Relaxed structures from a DFT study of Zn at the coincidence interface of Mo(110) with two sheets of graphene

They can include metastable forms and reference structures, such as a clean host or a free molecule. Learned potentials proposed many of the starting structures, and made any amorphous part.

A slab (C88Mo96Zn), relaxed in r2SCAN+rVV10 with the first 60 atoms held:
185
Lattice="1.8149 10.2666 0 -9.9819 5.1333 0 0 0 30.06" pbc="T T F"
C -5.473 10.73 9.573
C -4.086 11.024 9.614
C -4.894 8.398 9.722
C -5.863 9.403 9.737
C -6.438 11.729 9.739
C -3.52 8.694 9.757
C -3.122 10.023 9.778
C -3.699 12.345 9.825
C -6.036 13.057 9.795
C -4.665 13.352 9.801
C -5.284 7.086 10
C -2.564 7.698 10.038
C -6.088 4.4 10.061
C -4.325 6.07 10.112
C -2.96 6.374 10.145
C -7.204 9.109 10.107
C -1.772 10.313 10.148
C -7.791 11.437 10.077
C -6.99 14.052 10.092
C -4.173 2.376 10.19
C -4.732 4.732 10.185
C -8.411 5.111 10.191
C -7.046 5.419 10.156
C -6.639 6.76 10.165
C 1.209 7.289 10.248
C -1.184 7.99 10.241
C -8.188 10.099 10.226
C -3.769 3.719 10.337
C -2.386 4.034 10.342
C 0.403 4.657 10.347
C -1.989 5.363 10.343
C -0.193 6.996 10.321
C -8.987 7.451 10.337
C -7.604 7.77 10.289
C -0.783 9.33 10.274
C -1.373 11.651 10.318
C -8.371 13.76 10.276
C -1.795 1.696 10.385
C 0.005 3.324 10.447
C -0.593 5.658 10.414
C -9.383 6.122 10.379
C 0.618 9.624 10.358
C -0.797 0.695 10.466
C -1.396 3.029 10.454
Mo -7.962 4.524 12.526
Mo -5.227 4.489 12.514
Mo -3.43 7.044 12.519
Mo -6.158 7.075 12.505
Mo -7.042 9.609 12.515
Mo -7.939 12.18 12.54
Mo -2.529 12.222 12.537
Mo -1.604 1.899 12.626
Mo -2.489 4.467 12.597
Mo 0.206 4.518 12.61
Mo -8.897 7.095 12.6
Mo -0.707 7.073 12.592
Mo -4.327 9.641 12.594
Mo -1.64 9.649 12.56
Mo 1.114 9.608 12.603
Mo -5.235 12.199 12.588
C -4.412 9.815 6.491
C -5.393 10.823 6.48
C -4.989 12.153 6.546
C -4.815 8.487 6.578
C -2.06 9.118 6.63
C -3.037 10.124 6.556
C -6.767 10.515 6.551
C -7.745 11.522 6.615
C -3.617 12.458 6.65
C -7.342 12.852 6.64
C -5.968 13.158 6.633
C 0.867 6.082 6.732
C -0.112 7.088 6.738
C -3.836 7.483 6.676
C -2.462 7.788 6.673
C -6.187 8.183 6.677
C 0.29 8.417 6.734
C -7.167 9.189 6.671
C -0.689 9.424 6.734
C -2.636 11.452 6.658
C -5.033 3.515 6.798
C -7.383 4.215 6.77
C -6.011 4.522 6.813
C -5.609 5.851 6.832
C -4.236 6.159 6.811
C -1.485 6.783 6.774
C -6.586 6.859 6.815
C -8.534 8.885 6.84
C -0.289 10.75 6.848
C -1.27 11.755 6.836
C -8.319 13.856 6.75
C -0.731 0.787 6.943
C -3.663 3.822 6.913
C 0.467 4.757 6.852
C -8.36 5.22 6.871
C -3.26 5.153 6.903
C -1.886 5.458 6.894
C -7.957 6.551 6.904
C -8.935 7.558 6.948
C -7.918 15.182 6.867
C -0.328 2.116 7.006
C -2.684 2.815 6.953
C -1.309 3.123 7.012
C -0.906 4.453 6.955
Mo -6.164 3.214 14.708
Mo -3.447 3.212 14.74
Mo -7.049 5.778 14.701
Mo -4.333 5.789 14.697
Mo -2.513 8.337 14.731
Mo 0.204 8.345 14.741
Mo -7.936 8.355 14.732
Mo -5.223 8.353 14.702
Mo -8.848 10.924 14.733
Mo -6.144 10.928 14.714
Mo -3.435 10.904 14.724
Mo -0.723 10.904 14.748
Mo -7.059 13.488 14.734
Mo -0.7 3.216 14.78
Mo -9.772 5.779 14.768
Mo -1.611 5.783 14.761
Mo -4.335 9.631 16.949
Mo -1.616 1.933 16.973
Mo -7.956 4.495 16.956
Mo -5.244 4.502 16.955
Mo -2.526 4.502 16.963
Mo 0.214 4.497 16.968
Mo -8.859 7.062 16.964
Mo -6.143 7.062 16.953
Mo -3.43 7.068 16.954
Mo -0.698 7.061 16.966
Mo -7.047 9.633 16.956
Mo -1.614 9.63 16.966
Mo 1.109 9.636 16.971
Mo -7.957 12.202 16.964
Mo -5.236 12.199 16.954
Mo -2.524 12.201 16.965
Mo -6.152 3.22 19.19
Mo -3.43 3.216 19.193
Mo -0.703 3.215 19.191
Mo -9.774 5.782 19.191
Mo -7.05 5.781 19.19
Mo -4.335 5.78 19.187
Mo -1.611 5.779 19.189
Mo -7.958 8.347 19.192
Mo -5.239 8.347 19.187
Mo -2.521 8.348 19.185
Mo 0.205 8.351 19.195
Mo -8.864 10.916 19.193
Mo -6.142 10.914 19.187
Mo -3.428 10.917 19.191
Mo -0.705 10.916 19.198
Mo -7.05 13.483 19.186
Mo -1.609 1.932 21.427
Mo -7.966 4.505 21.432
Mo -5.236 4.494 21.431
Mo -2.524 4.505 21.422
Mo 0.211 4.506 21.412
Mo -8.858 7.062 21.421
Mo -6.144 7.064 21.422
Mo -3.426 7.064 21.42
Mo -0.703 7.066 21.422
Mo -7.05 9.628 21.421
Mo -4.334 9.634 21.42
Mo -1.617 9.626 21.413
Mo 1.12 9.623 21.422
Mo -7.96 12.197 21.422
Mo -5.242 12.201 21.422
Mo -2.53 12.205 21.421
Mo -0.675 3.252 23.531
Mo -2.522 8.344 23.54
Mo -8.865 10.92 23.538
Mo -0.73 10.879 23.529
Mo -6.143 3.215 23.568
Mo -3.426 3.217 23.608
Mo -9.776 5.782 23.609
Mo -7.059 5.782 23.567
Mo -4.337 5.778 23.561
Mo -1.629 5.79 23.558
Mo -7.946 8.337 23.559
Mo -5.241 8.345 23.557
Mo 0.225 8.34 23.557
Mo -6.142 10.918 23.556
Mo -3.441 10.927 23.561
Mo -7.047 13.487 23.562
Zn -1.607 1.929 25.542

A slab (C88Mo96Zn), relaxed in r2SCAN+rVV10 with the first 60 atoms held:
185
Lattice="1.8149 10.2666 0 -9.9819 5.1333 0 0 0 30.06" pbc="T T F"
C -5.473 10.73 9.573
C -4.086 11.024 9.614
C -4.894 8.398 9.722
C -5.863 9.403 9.737
C -6.438 11.729 9.739
C -3.52 8.694 9.757
C -3.122 10.023 9.778
C -3.699 12.345 9.825
C -6.036 13.057 9.795
C -4.665 13.352 9.801
C -5.284 7.086 10
C -2.564 7.698 10.038
C -6.088 4.4 10.061
C -4.325 6.07 10.112
C -2.96 6.374 10.145
C -7.204 9.109 10.107
C -1.772 10.313 10.148
C -7.791 11.437 10.077
C -6.99 14.052 10.092
C -4.173 2.376 10.19
C -4.732 4.732 10.185
C -8.411 5.111 10.191
C -7.046 5.419 10.156
C -6.639 6.76 10.165
C 1.209 7.289 10.248
C -1.184 7.99 10.241
C -8.188 10.099 10.226
C -3.769 3.719 10.337
C -2.386 4.034 10.342
C 0.403 4.657 10.347
C -1.989 5.363 10.343
C -0.193 6.996 10.321
C -8.987 7.451 10.337
C -7.604 7.77 10.289
C -0.783 9.33 10.274
C -1.373 11.651 10.318
C -8.371 13.76 10.276
C -1.795 1.696 10.385
C 0.005 3.324 10.447
C -0.593 5.658 10.414
C -9.383 6.122 10.379
C 0.618 9.624 10.358
C -0.797 0.695 10.466
C -1.396 3.029 10.454
Mo -7.962 4.524 12.526
Mo -5.227 4.489 12.514
Mo -3.43 7.044 12.519
Mo -6.158 7.075 12.505
Mo -7.042 9.609 12.515
Mo -7.939 12.18 12.54
Mo -2.529 12.222 12.537
Mo -1.604 1.899 12.626
Mo -2.489 4.467 12.597
Mo 0.206 4.518 12.61
Mo -8.897 7.095 12.6
Mo -0.707 7.073 12.592
Mo -4.327 9.641 12.594
Mo -1.64 9.649 12.56
Mo 1.114 9.608 12.603
Mo -5.235 12.199 12.588
Zn -4.07 9.345 3.214
C -4.17 9.508 6.528
C -6.525 10.207 6.549
C -5.15 10.515 6.488
C -4.747 11.846 6.524
C -4.572 8.18 6.616
C -2.796 9.816 6.585
C -7.504 11.214 6.597
C -3.374 12.15 6.629
C -7.101 12.544 6.601
C -5.726 12.851 6.587
C -7.141 3.909 6.716
C 0.13 6.781 6.741
C -3.594 7.177 6.713
C -2.221 7.481 6.709
C -5.945 7.876 6.687
C 0.532 8.109 6.72
C -1.819 8.81 6.658
C -6.925 8.881 6.672
C -0.447 9.116 6.731
C -8.873 10.908 6.726
C -2.394 11.145 6.657
C -8.077 13.548 6.709
C -4.79 3.208 6.768
C -5.769 4.214 6.775
C 0.709 4.449 6.847
C -8.118 4.913 6.817
C -5.368 5.543 6.818
C -3.995 5.851 6.823
C -1.243 6.476 6.796
C -6.345 6.551 6.801
C -8.292 8.577 6.829
C -0.047 10.443 6.826
C -1.027 11.448 6.818
C -7.676 14.874 6.815
C -0.488 0.479 6.902
C -2.442 2.508 6.929
C -3.421 3.514 6.895
C -0.663 4.145 6.949
C -3.018 4.845 6.905
C -1.644 5.151 6.905
C -7.716 6.242 6.868
C -8.694 7.249 6.92
C -0.086 1.808 6.972
C -1.067 2.815 6.99
Mo -6.164 3.215 14.708
Mo -3.447 3.212 14.74
Mo -7.05 5.777 14.701
Mo -4.333 5.789 14.698
Mo -2.513 8.336 14.733
Mo 0.204 8.344 14.741
Mo -7.935 8.355 14.732
Mo -5.224 8.352 14.702
Mo -8.848 10.924 14.735
Mo -6.143 10.929 14.714
Mo -3.435 10.903 14.724
Mo -0.723 10.903 14.747
Mo -7.059 13.487 14.734
Mo -0.7 3.216 14.78
Mo -9.772 5.779 14.768
Mo -1.611 5.782 14.761
Mo -1.616 1.932 16.973
Mo -7.956 4.494 16.957
Mo -5.245 4.502 16.956
Mo -2.526 4.503 16.963
Mo 0.213 4.497 16.97
Mo -8.859 7.061 16.963
Mo -6.141 7.062 16.954
Mo -3.431 7.068 16.956
Mo -0.698 7.061 16.969
Mo -7.048 9.631 16.96
Mo -4.335 9.632 16.953
Mo -1.615 9.628 16.967
Mo 1.109 9.633 16.971
Mo -7.958 12.2 16.965
Mo -5.238 12.197 16.955
Mo -2.525 12.2 16.964
Mo -6.149 3.217 19.192
Mo -3.429 3.216 19.193
Mo -0.702 3.215 19.19
Mo -9.775 5.781 19.191
Mo -7.053 5.782 19.192
Mo -4.333 5.781 19.191
Mo -1.611 5.781 19.19
Mo -7.957 8.348 19.193
Mo -5.238 8.346 19.191
Mo -2.52 8.348 19.189
Mo 0.205 8.348 19.197
Mo -8.866 10.913 19.197
Mo -6.144 10.914 19.19
Mo -3.428 10.915 19.191
Mo -0.706 10.915 19.198
Mo -7.053 13.48 19.19
Mo -1.61 1.931 21.426
Mo -7.961 4.5 21.426
Mo -5.241 4.498 21.426
Mo -2.518 4.497 21.427
Mo 0.205 4.498 21.426
Mo -8.869 7.066 21.427
Mo -6.146 7.064 21.425
Mo -3.425 7.063 21.426
Mo -0.703 7.065 21.428
Mo -7.053 9.629 21.426
Mo -4.332 9.631 21.425
Mo -1.611 9.632 21.427
Mo 1.113 9.63 21.428
Mo -7.961 12.197 21.427
Mo -5.24 12.199 21.425
Mo -2.519 12.2 21.426
Mo -6.148 3.215 23.556
Mo -3.425 3.216 23.554
Mo -0.702 3.215 23.555
Mo -9.777 5.781 23.555
Mo -7.055 5.78 23.556
Mo -4.331 5.783 23.556
Mo -1.61 5.781 23.554
Mo -7.961 8.347 23.554
Mo -5.238 8.347 23.556
Mo -2.519 8.349 23.556
Mo 0.205 8.348 23.555
Mo -8.868 10.913 23.554
Mo -6.145 10.914 23.555
Mo -3.426 10.915 23.555
Mo -0.703 10.916 23.554
Mo -7.053 13.48 23.556

A slab (C88Mo96Zn), relaxed in r2SCAN+rVV10 with the first 60 atoms held:
185
Lattice="1.8149 10.2666 0 -9.9819 5.1333 0 0 0 30.06" pbc="T T F"
C -5.473 10.73 9.573
C -4.086 11.024 9.614
C -4.894 8.398 9.722
C -5.863 9.403 9.737
C -6.438 11.729 9.739
C -3.52 8.694 9.757
C -3.122 10.023 9.778
C -3.699 12.345 9.825
C -6.036 13.057 9.795
C -4.665 13.352 9.801
C -5.284 7.086 10
C -2.564 7.698 10.038
C -6.088 4.4 10.061
C -4.325 6.07 10.112
C -2.96 6.374 10.145
C -7.204 9.109 10.107
C -1.772 10.313 10.148
C -7.791 11.437 10.077
C -6.99 14.052 10.092
C -4.173 2.376 10.19
C -4.732 4.732 10.185
C -8.411 5.111 10.191
C -7.046 5.419 10.156
C -6.639 6.76 10.165
C 1.209 7.289 10.248
C -1.184 7.99 10.241
C -8.188 10.099 10.226
C -3.769 3.719 10.337
C -2.386 4.034 10.342
C 0.403 4.657 10.347
C -1.989 5.363 10.343
C -0.193 6.996 10.321
C -8.987 7.451 10.337
C -7.604 7.77 10.289
C -0.783 9.33 10.274
C -1.373 11.651 10.318
C -8.371 13.76 10.276
C -1.795 1.696 10.385
C 0.005 3.324 10.447
C -0.593 5.658 10.414
C -9.383 6.122 10.379
C 0.618 9.624 10.358
C -0.797 0.695 10.466
C -1.396 3.029 10.454
Mo -7.962 4.524 12.526
Mo -5.227 4.489 12.514
Mo -3.43 7.044 12.519
Mo -6.158 7.075 12.505
Mo -7.042 9.609 12.515
Mo -7.939 12.18 12.54
Mo -2.529 12.222 12.537
Mo -1.604 1.899 12.626
Mo -2.489 4.467 12.597
Mo 0.206 4.518 12.61
Mo -8.897 7.095 12.6
Mo -0.707 7.073 12.592
Mo -4.327 9.641 12.594
Mo -1.64 9.649 12.56
Mo 1.114 9.608 12.603
Mo -5.235 12.199 12.588
Zn -2.913 7.844 3.412
C -4.188 9.397 6.525
C -5.169 10.404 6.481
C -4.765 11.735 6.506
C -4.59 8.071 6.634
C -2.814 9.706 6.575
C -6.543 10.097 6.563
C -2.412 11.035 6.632
C -7.521 11.103 6.611
C -3.392 12.041 6.602
C -7.119 12.433 6.598
C -5.745 12.741 6.572
C -4.808 3.098 6.746
C -7.159 3.799 6.698
C -3.613 7.067 6.744
C -2.239 7.372 6.741
C -5.963 7.766 6.71
C 0.514 7.999 6.726
C -1.837 8.7 6.669
C -6.942 8.772 6.695
C -0.465 9.006 6.729
C -8.095 13.438 6.703
C -5.787 4.104 6.761
C -8.136 4.803 6.804
C -5.386 5.432 6.823
C -4.013 5.741 6.842
C -6.363 6.44 6.814
C -1.261 6.367 6.828
C 0.112 6.671 6.765
C -8.31 8.467 6.85
C -0.064 10.333 6.805
C -8.89 10.798 6.751
C -1.045 11.339 6.792
C -7.694 14.765 6.8
C -0.506 0.37 6.883
C -2.46 2.398 6.91
C -3.439 3.404 6.881
C 0.692 4.339 6.87
C -3.037 4.734 6.915
C -1.662 5.04 6.926
C -7.735 6.131 6.869
C -8.712 7.138 6.925
C -0.104 1.698 6.962
C -1.085 2.704 6.984
C -0.681 4.035 6.963
Mo -6.163 3.215 14.708
Mo -3.447 3.212 14.74
Mo -7.05 5.778 14.701
Mo -4.333 5.79 14.697
Mo -2.513 8.337 14.732
Mo 0.204 8.345 14.741
Mo -7.935 8.356 14.732
Mo -5.224 8.353 14.702
Mo -8.848 10.924 14.735
Mo -6.142 10.929 14.714
Mo -3.435 10.903 14.724
Mo -0.723 10.904 14.747
Mo -7.059 13.488 14.734
Mo -0.7 3.216 14.78
Mo -9.772 5.78 14.768
Mo -1.61 5.783 14.76
Mo -1.616 1.933 16.972
Mo -7.955 4.495 16.957
Mo -5.245 4.503 16.955
Mo -2.526 4.504 16.963
Mo 0.214 4.498 16.969
Mo -8.859 7.062 16.963
Mo -6.141 7.063 16.954
Mo -3.43 7.069 16.955
Mo -0.698 7.062 16.969
Mo -7.047 9.632 16.96
Mo -4.335 9.632 16.953
Mo -1.614 9.629 16.967
Mo 1.109 9.634 16.971
Mo -7.957 12.201 16.964
Mo -5.238 12.198 16.954
Mo -2.524 12.201 16.964
Mo -6.148 3.219 19.192
Mo -3.429 3.217 19.193
Mo -0.701 3.216 19.19
Mo -9.775 5.782 19.191
Mo -7.053 5.783 19.192
Mo -4.333 5.782 19.191
Mo -1.61 5.782 19.19
Mo -7.957 8.349 19.193
Mo -5.238 8.347 19.191
Mo -2.519 8.35 19.189
Mo 0.205 8.349 19.196
Mo -8.865 10.915 19.197
Mo -6.144 10.915 19.19
Mo -3.428 10.917 19.191
Mo -0.706 10.916 19.198
Mo -7.052 13.482 19.19
Mo -1.609 1.932 21.426
Mo -7.961 4.501 21.426
Mo -5.24 4.499 21.426
Mo -2.517 4.498 21.426
Mo 0.206 4.5 21.426
Mo -8.869 7.067 21.427
Mo -6.145 7.066 21.425
Mo -3.425 7.064 21.425
Mo -0.703 7.067 21.428
Mo -7.053 9.631 21.426
Mo -4.331 9.632 21.425
Mo -1.61 9.634 21.427
Mo 1.114 9.632 21.428
Mo -7.961 12.198 21.427
Mo -5.24 12.2 21.425
Mo -2.518 12.201 21.426
Mo -6.148 3.217 23.556
Mo -3.425 3.217 23.554
Mo -0.702 3.216 23.555
Mo -9.777 5.783 23.555
Mo -7.055 5.781 23.555
Mo -4.331 5.784 23.555
Mo -1.609 5.783 23.554
Mo -7.961 8.348 23.554
Mo -5.238 8.349 23.556
Mo 0.206 8.349 23.555
Mo -2.518 8.351 23.555
Mo -8.868 10.915 23.554
Mo -6.145 10.915 23.555
Mo -3.426 10.917 23.555
Mo -0.703 10.917 23.554
Mo -7.052 13.482 23.556

A slab (C88Mo96Zn), relaxed in r2SCAN+rVV10 with the first 60 atoms held:
185
Lattice="1.8149 10.2666 0 -9.9819 5.1333 0 0 0 30.06" pbc="T T F"
C -5.473 10.73 9.573
C -4.086 11.024 9.614
C -4.894 8.398 9.722
C -5.863 9.403 9.737
C -6.438 11.729 9.739
C -3.52 8.694 9.757
C -3.122 10.023 9.778
C -3.699 12.345 9.825
C -6.036 13.057 9.795
C -4.665 13.352 9.801
C -5.284 7.086 10
C -2.564 7.698 10.038
C -6.088 4.4 10.061
C -4.325 6.07 10.112
C -2.96 6.374 10.145
C -7.204 9.109 10.107
C -1.772 10.313 10.148
C -7.791 11.437 10.077
C -6.99 14.052 10.092
C -4.173 2.376 10.19
C -4.732 4.732 10.185
C -8.411 5.111 10.191
C -7.046 5.419 10.156
C -6.639 6.76 10.165
C 1.209 7.289 10.248
C -1.184 7.99 10.241
C -8.188 10.099 10.226
C -3.769 3.719 10.337
C -2.386 4.034 10.342
C 0.403 4.657 10.347
C -1.989 5.363 10.343
C -0.193 6.996 10.321
C -8.987 7.451 10.337
C -7.604 7.77 10.289
C -0.783 9.33 10.274
C -1.373 11.651 10.318
C -8.371 13.76 10.276
C -1.795 1.696 10.385
C 0.005 3.324 10.447
C -0.593 5.658 10.414
C -9.383 6.122 10.379
C 0.618 9.624 10.358
C -0.797 0.695 10.466
C -1.396 3.029 10.454
Mo -7.962 4.524 12.526
Mo -5.227 4.489 12.514
Mo -3.43 7.044 12.519
Mo -6.158 7.075 12.505
Mo -7.042 9.609 12.515
Mo -7.939 12.18 12.54
Mo -2.529 12.222 12.537
Mo -1.604 1.899 12.626
Mo -2.489 4.467 12.597
Mo 0.206 4.518 12.61
Mo -8.897 7.095 12.6
Mo -0.707 7.073 12.592
Mo -4.327 9.641 12.594
Mo -1.64 9.649 12.56
Mo 1.114 9.608 12.603
Mo -5.235 12.199 12.588
Zn -5.267 6.119 3.576
C -4.388 9.548 6.507
C -3.013 9.856 6.548
C -5.368 10.555 6.48
C -4.964 11.887 6.511
C -4.79 8.221 6.622
C -2.036 8.85 6.636
C -6.742 10.247 6.571
C -2.611 11.186 6.619
C -7.72 11.254 6.623
C -3.591 12.192 6.604
C -7.318 12.585 6.613
C -5.944 12.892 6.589
C -7.358 3.95 6.725
C -3.811 7.218 6.729
C -2.438 7.522 6.712
C -6.162 7.917 6.721
C 0.314 8.15 6.722
C -7.141 8.923 6.709
C -0.664 9.157 6.712
C -8.294 13.59 6.714
C -5.008 3.249 6.76
C -5.986 4.255 6.789
C -8.335 4.954 6.832
C 0.892 5.816 6.758
C -1.46 6.518 6.814
C -6.562 6.592 6.842
C -0.087 6.822 6.759
C -0.264 10.484 6.803
C -1.245 11.49 6.789
C -7.894 14.916 6.818
C -0.706 0.521 6.897
C -2.659 2.548 6.92
C -3.639 3.555 6.894
C 0.492 4.491 6.883
C -3.236 4.885 6.925
C -1.861 5.192 6.928
C -5.585 5.584 6.852
C -4.212 5.893 6.854
C -7.934 6.283 6.899
C -8.911 7.29 6.949
C -8.509 8.619 6.869
C -0.304 1.849 6.982
C -1.285 2.855 6.999
C -0.881 4.186 6.974
Mo -6.163 3.215 14.707
Mo -3.447 3.212 14.739
Mo -7.05 5.778 14.701
Mo -4.333 5.789 14.697
Mo -2.513 8.336 14.732
Mo 0.204 8.344 14.74
Mo -7.935 8.355 14.732
Mo -5.224 8.352 14.702
Mo -8.848 10.924 14.734
Mo -6.143 10.929 14.714
Mo -3.435 10.903 14.724
Mo -0.723 10.904 14.747
Mo -7.059 13.487 14.734
Mo -0.7 3.216 14.78
Mo -9.771 5.779 14.768
Mo -1.61 5.783 14.76
Mo -1.616 1.932 16.972
Mo -7.956 4.495 16.956
Mo -5.245 4.502 16.955
Mo -2.526 4.503 16.962
Mo 0.214 4.498 16.969
Mo -8.859 7.061 16.962
Mo -6.141 7.063 16.953
Mo -3.431 7.068 16.955
Mo -0.698 7.061 16.968
Mo -7.048 9.631 16.96
Mo -4.335 9.632 16.952
Mo -1.614 9.628 16.966
Mo 1.109 9.633 16.97
Mo -7.958 12.2 16.964
Mo -5.238 12.198 16.954
Mo -2.525 12.2 16.963
Mo -6.149 3.218 19.191
Mo -3.429 3.216 19.192
Mo -0.702 3.215 19.189
Mo -9.775 5.782 19.19
Mo -7.053 5.782 19.191
Mo -4.333 5.782 19.191
Mo -1.611 5.781 19.189
Mo -7.957 8.348 19.192
Mo -5.238 8.347 19.19
Mo -2.519 8.349 19.189
Mo 0.205 8.348 19.195
Mo -8.866 10.914 19.196
Mo -6.144 10.914 19.189
Mo -3.428 10.916 19.19
Mo -0.706 10.916 19.197
Mo -7.052 13.481 19.189
Mo -1.61 1.931 21.425
Mo -7.961 4.5 21.425
Mo -5.241 4.498 21.425
Mo -2.518 4.497 21.425
Mo 0.205 4.499 21.425
Mo -8.869 7.066 21.426
Mo -6.146 7.065 21.424
Mo -3.425 7.063 21.425
Mo -0.703 7.066 21.427
Mo -7.053 9.63 21.425
Mo -4.331 9.631 21.424
Mo -1.61 9.633 21.426
Mo 1.113 9.631 21.427
Mo -7.961 12.197 21.426
Mo -5.24 12.199 21.424
Mo -2.519 12.2 21.425
Mo -6.148 3.216 23.555
Mo -3.425 3.216 23.553
Mo -0.702 3.215 23.554
Mo -9.777 5.782 23.554
Mo -7.055 5.78 23.554
Mo -4.331 5.783 23.554
Mo -1.61 5.782 23.553
Mo -7.961 8.347 23.553
Mo -5.239 8.348 23.555
Mo -2.519 8.35 23.554
Mo 0.205 8.348 23.554
Mo -8.869 10.914 23.553
Mo -6.145 10.914 23.554
Mo -3.426 10.916 23.554
Mo -0.703 10.916 23.553
Mo -7.053 13.481 23.555

A slab (C88Mo96Zn), relaxed in r2SCAN+rVV10 with the first 60 atoms held:
185
Lattice="1.8149 10.2666 0 -9.9819 5.1333 0 0 0 30.06" pbc="T T F"
C -5.473 10.73 9.573
C -4.086 11.024 9.614
C -4.894 8.398 9.722
C -5.863 9.403 9.737
C -6.438 11.729 9.739
C -3.52 8.694 9.757
C -3.122 10.023 9.778
C -3.699 12.345 9.825
C -6.036 13.057 9.795
C -4.665 13.352 9.801
C -5.284 7.086 10
C -2.564 7.698 10.038
C -6.088 4.4 10.061
C -4.325 6.07 10.112
C -2.96 6.374 10.145
C -7.204 9.109 10.107
C -1.772 10.313 10.148
C -7.791 11.437 10.077
C -6.99 14.052 10.092
C -4.173 2.376 10.19
C -4.732 4.732 10.185
C -8.411 5.111 10.191
C -7.046 5.419 10.156
C -6.639 6.76 10.165
C 1.209 7.289 10.248
C -1.184 7.99 10.241
C -8.188 10.099 10.226
C -3.769 3.719 10.337
C -2.386 4.034 10.342
C 0.403 4.657 10.347
C -1.989 5.363 10.343
C -0.193 6.996 10.321
C -8.987 7.451 10.337
C -7.604 7.77 10.289
C -0.783 9.33 10.274
C -1.373 11.651 10.318
C -8.371 13.76 10.276
C -1.795 1.696 10.385
C 0.005 3.324 10.447
C -0.593 5.658 10.414
C -9.383 6.122 10.379
C 0.618 9.624 10.358
C -0.797 0.695 10.466
C -1.396 3.029 10.454
Mo -7.962 4.524 12.526
Mo -5.227 4.489 12.514
Mo -3.43 7.044 12.519
Mo -6.158 7.075 12.505
Mo -7.042 9.609 12.515
Mo -7.939 12.18 12.54
Mo -2.529 12.222 12.537
Mo -1.604 1.899 12.626
Mo -2.489 4.467 12.597
Mo 0.206 4.518 12.61
Mo -8.897 7.095 12.6
Mo -0.707 7.073 12.592
Mo -4.327 9.641 12.594
Mo -1.64 9.649 12.56
Mo 1.114 9.608 12.603
Mo -5.235 12.199 12.588
Zn -0.152 2.823 3.747
C -4.104 9.501 6.502
C -6.46 10.2 6.534
C -5.084 10.508 6.466
C -4.68 11.839 6.516
C -4.506 8.173 6.596
C -1.753 8.804 6.649
C -2.729 9.81 6.57
C -7.438 11.207 6.587
C -3.308 12.144 6.634
C -7.035 12.538 6.591
C -5.661 12.844 6.583
C -7.075 3.902 6.72
C 0.196 6.774 6.74
C -3.528 7.17 6.708
C -2.155 7.475 6.705
C -5.879 7.869 6.68
C 0.597 8.103 6.715
C -6.859 8.875 6.666
C -0.381 9.11 6.729
C -8.807 10.901 6.726
C -2.328 11.139 6.658
C -8.011 13.543 6.704
C -4.725 3.201 6.783
C -5.703 4.208 6.785
C -8.052 4.906 6.825
C -5.302 5.537 6.825
C -3.929 5.845 6.831
C -6.278 6.545 6.805
C -1.177 6.47 6.801
C -8.226 8.571 6.842
C 0.019 10.436 6.835
C -0.962 11.442 6.833
C -7.61 14.868 6.821
C -0.422 0.472 6.92
C -3.356 3.508 6.918
C 0.776 4.443 6.862
C -2.953 4.839 6.924
C -1.578 5.145 6.924
C -7.65 6.236 6.88
C -8.627 7.243 6.942
C -0.019 1.801 7.003
C -2.376 2.502 6.959
C -1.001 2.808 7.028
C -0.597 4.139 6.979
Mo -6.164 3.214 14.708
Mo -3.447 3.211 14.74
Mo -7.05 5.777 14.701
Mo -4.333 5.789 14.698
Mo -2.513 8.336 14.733
Mo 0.204 8.344 14.741
Mo -7.935 8.355 14.732
Mo -5.224 8.352 14.702
Mo -8.848 10.924 14.735
Mo -6.143 10.929 14.714
Mo -3.435 10.903 14.724
Mo -0.723 10.903 14.747
Mo -7.059 13.487 14.734
Mo -0.7 3.216 14.78
Mo -9.772 5.779 14.768
Mo -1.611 5.782 14.761
Mo -1.616 1.932 16.972
Mo -7.956 4.494 16.957
Mo -5.245 4.502 16.956
Mo -2.526 4.503 16.963
Mo 0.213 4.497 16.97
Mo -8.859 7.061 16.963
Mo -6.142 7.062 16.954
Mo -3.431 7.068 16.955
Mo -0.698 7.061 16.969
Mo -7.048 9.63 16.96
Mo -4.335 9.631 16.953
Mo -1.615 9.628 16.967
Mo 1.109 9.633 16.971
Mo -7.958 12.2 16.964
Mo -5.238 12.197 16.955
Mo -2.525 12.2 16.964
Mo -6.149 3.217 19.192
Mo -3.429 3.215 19.193
Mo -0.702 3.214 19.19
Mo -9.775 5.781 19.191
Mo -7.053 5.782 19.192
Mo -4.333 5.781 19.191
Mo -1.611 5.781 19.19
Mo -7.957 8.347 19.193
Mo -5.238 8.346 19.191
Mo -2.52 8.348 19.189
Mo 0.205 8.347 19.197
Mo -8.866 10.913 19.197
Mo -6.144 10.914 19.19
Mo -3.428 10.915 19.191
Mo -0.706 10.915 19.198
Mo -7.053 13.48 19.19
Mo -1.61 1.931 21.426
Mo -7.962 4.5 21.426
Mo -5.241 4.498 21.426
Mo -2.518 4.497 21.427
Mo 0.205 4.498 21.426
Mo -8.869 7.065 21.427
Mo -6.146 7.064 21.425
Mo -3.425 7.063 21.426
Mo -0.703 7.065 21.428
Mo -7.053 9.629 21.426
Mo -4.332 9.631 21.425
Mo -1.611 9.632 21.427
Mo 1.113 9.63 21.428
Mo -7.961 12.197 21.427
Mo -5.241 12.198 21.425
Mo -2.519 12.2 21.426
Mo -6.148 3.215 23.556
Mo -3.425 3.215 23.554
Mo -0.702 3.214 23.555
Mo -9.777 5.781 23.555
Mo -7.055 5.78 23.556
Mo -4.331 5.782 23.556
Mo -1.61 5.781 23.555
Mo -7.961 8.346 23.554
Mo -5.239 8.347 23.556
Mo -2.519 8.349 23.556
Mo 0.205 8.348 23.555
Mo -8.869 10.913 23.554
Mo -6.145 10.914 23.555
Mo -3.426 10.915 23.555
Mo -0.703 10.916 23.554
Mo -7.053 13.48 23.556
